We ran r2SCAN meta-GGA on the recoil ejection of AlF from the surface of initially clean Al(111) with 10.9 F atoms added per nm² (kick along the outward normal to the group AlF as a whole with ligands that it shared with its neighbours, which has 6 Al-Al and 1 F-Al bonds to the surface and whose Al lies 4.28 Å below the highest atom, 0.83 nm² cell at 0 K) and found that its mean length of its Al-Al bonds to the surface (before the kick) is 2.87 Å, its length of its F-Al bond to the surface (before the kick) is 1.80 Å, its Al-F bond length within the group (before the kick) is 1.91 Å, its total Bader charge of the group (before the kick) is -0.44 e, its Bader charge of the kicked Al (before the kick) is 0.49 e and its mean Bader charge of the Al bonded to it (before the kick) is 0.43 e.